Simulation summary

compound, theory, energy from the start [eV]
"Si: silicon with 2 B added and 4 Si removed, in charge state −1, structure de1a5f", PBEsol, -2.93
"AlN: AlN with 1 C and 2 O added, and 2 N removed, in charge state −2, structure 9422a0", PBEsol, -1.94
"HfO2: monoclinic HfO2 with 2 N added and 1 O removed, in charge state −2, structure ab4dc7", PBEsol, 0.11
"GaAs defect with Δn_N = +2, Δn_O = +1 and Δn_As = −1 (q = +1, config. 448141)", PBEsol, 0.31
"InSe: monolayer InSe with 3 S added and 1 Se removed, structure 3219b1", PBEsol, 0.04
"SiO2: α-quartz with 2 O removed, structure a9a4ad", PBEsol, -0.18
"GaN: GaN with 1 F, 1 Mg and 2 H added, and 1 Ga and 1 N removed, in charge state +1, structure 239588", PBEsol, -0.12
"MoS2: monolayer MoS2 with 1 Mo, 1 N and 2 O added, and 2 S removed, structure db57da", r2SCAN meta-GGA, -0.63
"ZrO2: monoclinic ZrO2 with 1 C, 1 N and 1 H added, and 1 O removed, structure 023b4e", r2SCAN meta-GGA, -0.86
"Al2O3: α-Al2O3 with 1 C and 1 N added, and 1 Al and 2 O removed, structure df3e23", PBEsol, 0.00
"WSe2: monolayer WSe2 with 2 Nb added, and 1 Se and 2 W removed, structure 5b5a2c", PBEsol, -3.70
"InP: InP with 1 P, 1 Si, 1 Zn and 1 H added, and 2 In removed, structure fd95ec", PBEsol, -2.93